{"compound": "In13CmSe21 (001)", "space_group": "P1", "method": "r2SCAN+rVV10", "surface energy per unit area [J/m^2]": 0.13}
{"compound": "Mo5TiHTe8 (10-11)", "space_group": "P31", "method": "r²SCAN", "surface energy per unit area [J/m^2]": 0.30}
{"compound": "N2O7S3F6 (01-1)", "space_group": "P1", "method": "r2SCAN+rVV10", "surface energy per unit area [J/m^2]": 0.11}
{"compound": "PaV2Si2C", "space_group": "I4/mmm", "system": "(001) surface", "method": "r²SCAN", "surface energy per unit area [J/m^2]": 1.42}